Cd4S3Se in P-43m by SCAN (remark: doubtful: it includes the strain energy of another functional's geometry) -> energy of mixing from CdS and CdSe in the F-43m structure 4.477 meV/atom
Cd2SeS in P-4m2 by SCAN (remark: doubtful: it includes the strain energy of another functional's geometry) -> energy of mixing from CdS and CdSe in the F-43m structure 6.021 meV/atom
Cd4SSe3 in P-43m by PET-OMat-S (machine-learned potential) -> energy of mixing from CdS and CdSe in the F-43m structure 4.038 meV/atom